1. C26H32N2NiO2S4 (P-1): r²SCAN+rVV10 shortest H–C distance 1.08 Å, shortest C–O distance 1.30 Å, NN C–C separation 1.39 Å, shortest N–C distance 1.45 Å, shortest C–S distance 1.70 Å, shortest Ni–S distance 2.18 Å
2. Ag4Au2Bi3 (C2/m): r²SCAN NN Ag–Ag separation 2.83 Å, shortest Ag–Au distance 2.86 Å, shortest Au–Bi distance 2.92 Å, shortest Ag–Bi distance 3.04 Å